Computed values

Compound; System; Theory; Remark; Result
arsenic vacancy with an added fluorine atom near the interface of Al2O3 deposited on cation-terminated In0.5Ga0.5As(001); distance into In0.5Ga0.5As from interface 1: 2.0 Å (upper cation-terminated (001) face of In0.5Ga0.5As, Al2O3 overlayer); HSE06; "one site in one model; includes a wider rearrangement of the stack; its depth differs with its charge; not checked against measurements"; detachment energy of fluorine as a free atom, with the charge state staying at +1 3.99 eV
an O vacancy with added F near the interface of SiO2 on the polar faces of 4H-SiC; 0.7 Å into the amorphous SiO2 from interface 2, the C face, (000-1), of 4H-SiC against SiO2; HISS; "one site in one model; its depth differs with its charge; not checked against measurements"; "detachment energy of fluorine as a free atom, with the charge state staying at 0 4.87 eV; detachment energy of fluorine as a free atom, with the charge state staying at -1 7.08 eV; F binding energy Eb (vs. free atom, positive = bound, EF at the 4H-SiC VBM) 4.87 eV; fluorine binding energy referenced to the isolated atom (Fermi energy at the center of the 4H-SiC bandgap, positive if favorable) 4.87 eV; energy gain on capture of a neutral F atom from vacuum (Fermi level at the 4H-SiC conduction-band minimum, positive if exothermic) 6.33 eV"